Computed values

1. Al3V (vanadium trialuminide) in I4/mmm, stoichiometric crystal, D022 structure: PBEsol + transition-state theory with r2SCAN vibrations (remark: the same calculation in r2SCAN missed its lab check on diffusion in compounds; a lower path may exist) Arrhenius activation energy at 300 °C of the net-transport (not tracer) diffusivity of whole formula units (in the basal plane) 3.88 eV, log10 of the net-transport (not tracer) diffusivity of whole formula units in cm²/s at 100 °C (in the basal plane) -51.9, log10 of the net-transport (not tracer) diffusivity of whole formula units in cm²/s at 300 °C (in the basal plane) -33.6, log10 of the net-transport (not tracer) diffusivity of whole formula units in cm²/s at 400 °C (in the basal plane) -28.6
2. α-In2Se3 bilayer with inward-facing fourfold-coordinated sides along the AcBbA BcCaB → AcBbA CaAbC sliding path, at -2% biaxial strain, sites lettered from the bottom, anions in capitals: optB86b-vdW (remark: the same calculation in r2SCAN+rVV10 missed its lab check; a layer's own planes slip at some shifts, so it may keep its form only by symmetry; sensitive to the choice of valence shells) width of a shear domain wall (Frenkel-Kontorova model) 3.56 nm
3. OH⁻ attack on a Si(OH)3-NHBH2 cluster representing SiBN with Si–N bond rupture in aqueous medium, 3 further explicit waters, etchant at 1 mol/L, associative path: ωB97M-V/SMD//B3LYP-D4 (remark: this method missed its lab check) Gibbs energy of the reactant complex relative to the separated reactants (25 °C) -13.4 kJ/mol, Gibbs energy of the first transition state relative to the separated reactants (Si-O forms, 25 °C) 42.5 kJ/mol, Gibbs energy of the intermediate relative to the separated reactants (adduct, 25 °C) 13.7 kJ/mol, Gibbs energy of the second transition state relative to the separated reactants (Si-N breaks and H transfer, 25 °C) 55.4 kJ/mol, Gibbs energy of the product complex relative to the separated reactants (25 °C) -56.8 kJ/mol
4. formation of the loosely bound complex NBr⁻ and a free Cl atom by DEA to NClBr in the gas phase: r2SCAN-D4//ωB97X-D3(BJ) (remark: not checked against measurements) thermochemical threshold energy at 0 K 0.97 eV
5. m-ZrO2 (-101) slab in vacuum (P21/c, 8 cation layers), with 2 × (O replaced by 2 F) on each face per 35 Å² cell: PBEsol on r2SCAN+rVV10 geometries (remark: not checked against measurements) surface energy (mean of both faces, relative to the crystal and free HF and H2O at 0 K) -0.5 J/m2, energy relative to the bulk monoclinic (P21/c) phase and free HF and H2O at 0 K -124.3 meV per cation, energy change from the bare film (per O replaced by 2 F, taking up HF and giving off H2O, negative if favorable) -1.978 eV, magnitude of the difference between its faces' vacuum levels 0.00 eV
6. gas-phase dissociation GeMe2I⁺ → GeMeI + CH3⁺: ωB97M-V//ωB97X-D3(BJ) (remark: not checked against measurements) dissociation energy at 0 K 4.69 eV
7. a-InGaZnO4 (low density, 5.53 g/cc), Zn atom (bonded to 5 O; 3.65 Å from the defect) at an O vacancy holding one H (charge +1; as H on metal; the missing O was bonded to 3 In and 1 Zn; nearest metals In at 1.8 Å, In at 2.5 Å, In at 2.8 Å, In at 2.9 Å and Zn at 3.0 Å): LAK on r2SCAN geometries (remark: such values missed their lab check; a learned potential made the glass) quadrupole coupling C_Q of ⁶⁷Zn -4.7 MHz
8. hydrolytic cleavage of the tantalum–oxygen bond of the Ta2O5 model compound TaO(OH)2-OTaO(OH)2 by H3O⁺ in aqueous acid, 3 further explicit waters, etchant at 1 mol/L, hydrolysis: LC-ωPBE-D3(BJ)/SMD//B3LYP-D4 (remark: this method missed its lab check; includes the metal's uptake of water; the metal may hold too few waters; forms with a further bridge, which can be much lower, were left out) Gibbs energy of the reactant complex relative to the separated reactants (25 °C) -78.8 kJ/mol, Gibbs energy of the transition state relative to the separated reactants (Ta-O breaks, 25 °C) -0.6 kJ/mol, Gibbs energy of the product complex relative to the separated reactants (25 °C) -9.6 kJ/mol
9. free-standing (001) slab of polar orthorhombic (Pca21) Hf0.5Zr0.5O2 with 4 cation layers, polar axis c, Hf and Zr in alternate planes, with 2 H2O taken up on each face per 26 Å² cell, faces named by its polarization as cut: LDA on r2SCAN+rVV10 geometries (remark: not checked against measurements; the film left that phase as it relaxed, and what it became depends on the search; sensitive to the arrangement of H) vacuum level at the polarization's positive face minus that at its negative face 0.01 eV
10. cyclo[C(CHC)CHCHCHCH] adsorbed on Ni(111): RPBE//rev-vdW-DF2 (remark: the same calculation in rev-vdW-DF2 missed its lab check) formation energy (against CH4(g) and H2(g)) 9.54 eV
11. gas-phase reaction NH3 + SiH(OSiH3)3 → H2 + Si(NH2)(OSiH3)3, second reactant: a molecular model of a hydride; surface modeled: silica: CCSD(T)//ωB97X-D3(BJ) (remark: not checked against measurements) reaction enthalpy at 298 K -62.8 kJ/mol
12. reaction Ni(EtCp)2* + H* → Ni(EtCp)* + EtCpH* on Si-terminated NiSi2(111), EtCpH: 1-ethylcyclopentadiene: harmonic transition-state theory on RPBE//rev-vdW-DF2 (remark: the path may rise further; only an estimate, as no saddle converged) log10 of the forward rate constant in s⁻¹ (200 °C, per site at unit coverages) 1.6, log10 of the forward rate constant in s⁻¹ (300 °C, per site at unit coverages) 3.7, log10 of the forward rate constant in s⁻¹ (400 °C, per site at unit coverages) 5.2, log10 of the backward rate constant in s⁻¹ (300 °C, per site at unit coverages) -7.6
13. aqueous [PtCl6]²⁻, octahedral, singlet: B3LYP-D4/C-PCM with 12 explicit outer waters mean bond length from Pt to Cl 2.367 Å, number of hydrogen bonds donated to the outer waters 0.00, number of hydrogen bonds accepted from the outer waters 6
14. interstitial O at the coincidence interface of Al-terminated θ-CuAl2(001) with O-terminated α-quartz SiO2(0001), one solute atom per 1.08 nm², matched at 3:5 surface cells, rotated by 15°, SiO2 strained by 3.5% and -0.4%: RPBE (remark: not checked against measurements; an idealized interface, with no sites tried inside the SiO2; the partner has distorted) segregation energy from an interstitial site in bulk CuAl2 (negative if bound) (most stable site) -0.99 eV
15. tetragonal P4mm BaTiO3(001) ferroelectric capacitor with Rh(001) electrodes under short-circuit boundary conditions, 16 cation planes thick, ending in TiO2 below and BaO above, fcc Rh strained to fit the film, abrupt single-domain model, polarized toward the top interface, reached by spontaneous reversal from the opposite polarity, planes counted from the interface that the polarization points away from: r2SCAN+rVV10 (remark: not checked against measurements) out-of-plane polar cation-anion offset in cation plane 1 0.08 Å, out-of-plane polar cation-anion offset in cation plane 2 0.14 Å, out-of-plane polar cation-anion offset in cation plane 3 0.15 Å, out-of-plane polar cation-anion offset in cation plane 4 0.14 Å, out-of-plane polar cation-anion offset in cation plane 5 0.15 Å, out-of-plane polar cation-anion offset in cation plane 6 0.14 Å
16. dried amorphous SiO2 surface with strained, exposed Si and a free OH density of 1.4 nm⁻², O atom (bonded to H and C) of intact adsorbed HCOOH, coverage 0.69 per nm²: PBEsol ΔSCF on r2SCAN+rVV10 geometries (remark: not checked against measurements; one small patch, and a learned potential made the glass; the surface is metastable, as it has a lower form; at best metastable, as a reacted form is lower; less sure, as electrons probably drifted into a level that the hole pulls down) core-level O 1s binding-energy shift (relative to O bonded to H and C in gaseous HCOOH) 1.71 eV
17. gaseous TaF5(NHMe2), name: (dimethylamine)pentafluorotantalum: PBE0-D3(BJ)//ωB97X-D3(BJ) (remark: not checked against measurements) vertical ionization energy 11.58 eV, adiabatic ionization energy (the cation is in loosely held pieces) 8.99 eV, adiabatic electron affinity 0.32 eV, anion vertical detachment energy 1.09 eV
18. gaseous ReH4⁻, quintet, anion of: rhenium tetrahydride: ωB97M-V//ωB97X-D3(BJ) electronic energy of the triplet relative to the quintet 0.15 eV, electronic energy of the singlet relative to the quintet 0.19 eV
19. the gas-phase dissociative ionization e⁻ + Mo(allyl)(CO) → Mo(allyl)⁺ + CO + 2 e⁻: B2GP-PLYP-D3(BJ)//ωB97X-D3(BJ) (remark: not checked against measurements; a ground state's spin is unsure; spin-contaminated) thermochemical threshold energy at 0 K 7.86 eV
20. amorphous In-Zn oxide (In:Zn = 1:3), O atom (neighbours Zn at 1.94 Å (which has 4 O), Zn at 1.98 Å (4 O), Zn at 1.99 Å (5 O), Zn at 2.15 Å (4 O); 3.55 Å from the defect) at an O vacancy (charge 0; the missing O was bonded to 4 Zn; nearest metals Zn at 1.5 Å, Zn at 1.9 Å, Zn at 2.2 Å, Zn at 2.3 Å and Zn at 3.3 Å), 1 eV broadening, energy scale calibrated to ZnO's measured peak: LAK with a full core hole on r2SCAN geometries (remark: not checked against measurements; a learned potential made the glass; includes a lasting rearrangement of the glass) peak cross-section of the O K-edge absorption (1st of 3 peaks) 1.12 Mb, peak cross-section of the O K-edge absorption (2nd of 3 peaks) 0.76 Mb, peak cross-section of the O K-edge absorption (3rd of 3 peaks) 0.39 Mb
21. gaseous InOF⁻, doublet, anion of: fluorooxoindium: ωB97X-D3(BJ) zero-point energy 0.064 eV
22. CoSi2 (cobalt disilicide) in Fm-3m, self-supporting film (orientation (111), thickness 1.23 nm), 12 atomic layers, both faces Si-terminated and cut 0.77 Å above the next Co layer, with 8.2 H atoms/nm² adsorbed in an ordered layer on the top face: PBEsol on rescaled r2SCAN geometries density of states at the Fermi level (per atom of the conductor) 0.449 states/(eV atom)
23. gaseous VEtCl3, name: trichloro(ethyl)vanadium: ωB97X-D3(BJ) V-C distance (center to ligand) 1.968 Å, shortest V-Cl distance (center to ligand) 2.134 Å, longest V-Cl distance (center to ligand) 2.146 Å, smallest C-V-Cl angle 100 degrees, largest C-V-Cl angle 106 degrees, smallest Cl-V-Cl angle 111 degrees
24. gaseous CrCl3⁺, triplet, cation of: chromium trichloride: PBE0-D3(BJ)//ωB97X-D3(BJ) electronic energy of the quintet relative to the triplet 0.70 eV